Calculated properties

## a 2-atom Ir cluster on TiN(111), with a full layer of NH in the places of the next N, lowest flat-lying form
r2SCAN+rVV10 results
remark: a lower flat form between the capping groups may have been missed; an idealized termination
shortest Ir-Ir distance within the cluster: 2.21 Å
shortest distance to a surface H atom: 2.09 Å
net Bader charge on the cluster: -0.41 e
net Hirshfeld spin moment on the cluster: 3.0 μB
adhesion energy against the free cluster frozen in this shape (positive if bound): 1.28 eV

## Ir_6/α-cristobalite SiO2(101) with 4.9 single Si–OH groups per nm², lowest heaped or upright form
r2SCAN+rVV10 results
remark: may include a change of the surface itself; the program warned about an electronic state
shortest Ir-Ir distance within the cluster: 2.34 Å
shortest distance to a surface O atom: 2.01 Å
net Bader charge on the cluster: -0.02 e
net Hirshfeld spin moment on the cluster: 2.0 μB
adhesion energy against the free cluster frozen in this shape (positive if bound): 2.02 eV